monoclinic AlIn₃O₆ (Cm, No. 8) by GGA-PBEsol -> me* 0.19 mₑ
cubic perovskite YAlO₃ by PW91 -> me* 0.47 mₑ
monoclinic BiInO₃ (C2/m, No. 12) by vdW-DF-cx -> me* 0.28 mₑ
tetragonal Li₄ZrTiSi₂O₁₀ (P4mm, No. 99), +2.4% equibiaxial strain in (001) by LAK -> me* 2.72 mₑ
rhombohedral NaYF₄ (R3̄m, No. 166) by DFT-LDA -> me* 0.56 mₑ
monoclinic GeSi₃O₈ (C2, No. 5), -1% equibiaxial strain in (001) by GGA-PBEsol -> me* 0.60 mₑ
double perovskite Cs₂AgInF₆, -3% strain applied along the [001] axis by GGA-PBEsol -> me* 0.43 mₑ
orthorhombic Pb₂BiVO₆ (Amm2, No. 38) by GGA-PBE -> me* 0.75 mₑ